DFT results

[HSE] VIr5 in Cmmm: mean density of states in a window of roughly ±0.2 eV centred on E_F = 0.446 states/eV per atom
[GGA-PBEsol] Ti3WRu2 in P4/mmm, (110) facet, 4.3 Å film: mean density of states in a window of roughly ±0.2 eV centred on E_F = 1.066 states/eV per atom
[DFT-LDA] CaFeIrP2 in I-4m2, (100) facet, 7.8 Å film: mean density of states in a window of roughly ±0.2 eV centred on E_F = 0.671 states/eV per atom
[GGA-PBEsol] Nb2RuCo3 in P6_3/mmc, (10-10) facet, 12.4 Å film: mean density of states in a window of roughly ±0.2 eV centred on E_F = 1.339 states/eV per atom, electron spin polarization in an energy window around E_F = 0.19 %, largest local spin magnetic moment μ_spin = 0.253 μ_B